Computed values

Task: estimate the DFT-r2SCAN result for rhombohedral Ge1 Sb2 Te4 in R-3m ((0001) biaxial strain, ε∥ = +1%, ε⊥ = 0) (remark: doubtful).
Answer: density of states within about 0.2 eV of the Fermi level 0.318 states/eV per atom

Task: estimate the revPBE result for tetragonal Al1 Co1 Ru1 Sn1 in P4mm (at the lattice parameters of RuCoGaAl).
Answer: density of states within about 0.2 eV of the Fermi level 0.383 states/eV per atom, mean Fermi velocity 3.652 10⁵ m/s, spin polarisation near the Fermi level -3.79 % and largest spin moment on one atom 0.262 μB

Task: estimate the DFT-PBEsol result for hexagonal N1 V1 in P63mc.
Answer: density of states within about 0.2 eV of the Fermi level 0.461 states/eV per atom, mean Fermi velocity 2.371 10⁵ m/s, shear modulus (Hill average) 60.86 GPa, Young's modulus (Hill average) 168.8 GPa, elastic constant C11 307.2 GPa and elastic constant C12 170.9 GPa
Measurements on N1 V1 (NaCl type, Fm-3m) find a shear modulus of 142 GPa and a Young's modulus of 357 GPa.

Task: estimate the DFT-PBEsol result for perovskite-type Sc3InB.
Answer: density of states within about 0.2 eV of the Fermi level 1.081 states/eV per atom